## Mg on Ga's site with added H near the interface of Si3N4 on the polar faces of GaN, 0.9 Å into the GaN from interface 1, the Ga face, (0001), of GaN against Si3N4
r²SCAN results
remark: one site in one model; its depth differs with its charge; not checked against measurements
binding energy (positive if bound) relative to interstitial H 4.9 Å into the GaN (Fermi level at the VBM of GaN): 1.44 eV
binding energy (positive if bound) relative to interstitial H 4.9 Å into the GaN (Fermi level at mid-gap of GaN): 2.00 eV
binding energy (positive if bound) relative to interstitial H 4.9 Å into the GaN (Fermi level at the CBM of GaN): 2.00 eV